Calculated properties

vdW-DF-cx run on TiMoSe4 [Cmm2] (remark: doubtful: it includes the strain energy of another functional's geometry) finished: formation enthalpy = -0.83 eV atom⁻¹
PET-OMat-S (machine-learned potential) run on YIrP [P-6m2] finished: formation enthalpy = -1.17 eV atom⁻¹
MACE-MPA-0 (machine-learned potential) run on In3AsSb2 [P-3m1], ordering with P3m1 symmetry, 33% of pairs unlike (remark: doubtful: a label or description may not fit the structure that was computed) finished: formation enthalpy = -0.01 eV atom⁻¹
MACE-MPA-0 (machine-learned potential) run on sillimanite (Al2SiO5) [Pnma] finished: formation enthalpy = -3.10 eV atom⁻¹ [expt.: formation enthalpy -2587.8 kJ/mol (sillimanite, 298 K, adjusted within uncertainties for consistency among polymorphs, calorimetry and phase equilibria)]
rSCAN run on Hf3CrAl2C2 [P3m1] (remark: doubtful: it includes the strain energy of another functional's geometry) finished: formation enthalpy = -0.57 eV atom⁻¹
optB88-vdW run on K2LaYO4 [P2/m] (remark: doubtful: it includes the strain energy of another functional's geometry) finished: formation enthalpy = -3.06 eV atom⁻¹
AM05 run on WRuCu [I4mm] finished: formation enthalpy = 0.19 eV atom⁻¹
PBEsol run on MgYNi2 [P63/mmc] finished: formation enthalpy = -0.28 eV atom⁻¹
r2SCAN run on Ta4WMo3 [C2/m] finished: formation enthalpy = -0.17 eV atom⁻¹
r2SCAN+D3(BJ) run on C16H11BrO [P1] finished: formation enthalpy = -0.10 eV atom⁻¹
r2SCAN run on BaRhAsO6 [P-31c] finished: formation enthalpy = -1.67 eV atom⁻¹
PBEsol run on Ge7Si5 [Pm] finished: formation enthalpy = 0.01 eV atom⁻¹
rev-vdW-DF2 run on TaMo2S5Te [P3m1] finished: formation enthalpy = -0.93 eV atom⁻¹
HSE06 run on In4SbAs3Sn4S4 [R3m] (remark: doubtful: it includes the strain energy of another functional's geometry) finished: formation enthalpy = -0.22 eV atom⁻¹
OFR2 run on Mg4Ag3 [I4/mmm] (remark: doubtful: it includes the strain energy of another functional's geometry) finished: formation enthalpy = -0.17 eV atom⁻¹
r2SCAN run on Ba6SiGeO2 [P4/mmm] finished: formation enthalpy = -1.44 eV atom⁻¹
PET-OMat-S (machine-learned potential) run on CuAgHgSiSe2Te2 [C2] finished: formation enthalpy = -0.18 eV atom⁻¹
rev-vdW-DF2 run on Sn3Si5C6Ge2 [P3m1] finished: formation enthalpy = 0.35 eV atom⁻¹
r2SCAN run on Hf6RhPb2 [P-62m] finished: formation enthalpy = -0.33 eV atom⁻¹
PBEsol run on MnFeCoNi5 [P4/mmm] finished: formation enthalpy = -0.07 eV atom⁻¹
TM run on Cd3SSe2 [P3m1] (remark: doubtful: it includes the strain energy of another functional's geometry) finished: formation enthalpy = -0.54 eV atom⁻¹
HSE06 run on Al2ZrO5 [Cmcm] finished: formation enthalpy = -3.23 eV atom⁻¹
OFR2 run on Sc2GeAt2 [R-3m] (remark: doubtful: it includes the strain energy of another functional's geometry) finished: formation enthalpy = -1.17 eV atom⁻¹
r2SCAN+rVV10 run on TiMo2VTe8 [Pmm2] finished: formation enthalpy = -0.39 eV atom⁻¹
r2SCAN run on ThSi2-type BaGe2 [I41/amd] finished: formation enthalpy = -0.58 eV atom⁻¹
r2SCAN run on HfZr2TiN4 [C2] finished: formation enthalpy = -1.90 eV atom⁻¹
PBEsol run on Nb5CoRu5Pt [Imm2] finished: formation enthalpy = -0.24 eV atom⁻¹
MACE-MPA-0 (machine-learned potential) run on Ta5Ru [C2/m] finished: formation enthalpy = -0.20 eV atom⁻¹
rMS-RPBEl run on Ti5WC2 [Pm] (remark: doubtful: it includes the strain energy of another functional's geometry) finished: formation enthalpy = -0.40 eV atom⁻¹
r2SCAN run on Ca4SnGeS6 [C2/m] finished: formation enthalpy = -1.72 eV atom⁻¹
LAK run on V4Pd5Pt3 [C2] (remark: doubtful: it includes the strain energy of another functional's geometry) finished: formation enthalpy = -0.33 eV atom⁻¹
r2SCAN+D3(BJ) run on Ag2HfCl6 [R-3] finished: formation enthalpy = -1.49 eV atom⁻¹